First-principles data

compound, case, theory, remark, result
"o-ZrO₂ (Pca2₁, polar)", "film orientation (001), biaxial strain +3%, domain state: single, tensor axes: 1 = long axis, 3 = P direction from the fluorite reference", r²SCAN, not checked against measurements, piezoelectric coefficient e33 -2.54 C/m²; piezoelectric coefficient e31 -4.39 C/m²; piezoelectric coefficient e32 -2.59 C/m²; piezoelectric coefficient e15 -0.84 C/m²; piezoelectric coefficient e24 0.35 C/m²
aqueous-phase Si–N bond breaking by H₃PO₄ in silicon nitride modeled by the Si(NHSiH₃)₂(NH₂)-NHSiH₃ cluster, "associative attack at 1 molar etchant, with 3 more water molecules included explicitly", PBE0-D3(BJ)/SMD//B3LYP-D4, this method missed its lab check, "Gibbs free energy of association of the separated reactants into the reactant complex at 25 °C -20.6 kJ mol⁻¹; relative Gibbs energy of TS1 (Si-O formation, 25 °C, separated reactants taken as zero) 17.7 kJ mol⁻¹; free energy of intermediate 1 (adduct) at 25 °C with respect to the separated reactants -22.5 kJ mol⁻¹; relative free energy of the second transition structure (H transfer) at 25 °C, with the sum of the isolated reactants set to zero -25.2 kJ mol⁻¹; G_rel of intermediate 2 (adduct, 25 °C, reference: reactants at infinite separation) -22.3 kJ mol⁻¹; G_rel of the 3rd TS (Si-N bond-breaking step, T = 25 °C, zero at isolated reactants) -8.4 kJ mol⁻¹"